Computed values

Q: What does DFT (r2SCAN) give for Au substituting for Si at the Σ13 (510)[001] symmetric tilt grain boundary in diamond-cubic Si (substituting on the most compressed Si site, charge 0, one solute atom per 1.51 nm²) (remark: not checked against measurements)?
A: The impurity segregation energy with respect to the substitutional position in bulk Si (negative = attractive) is -0.40 eV.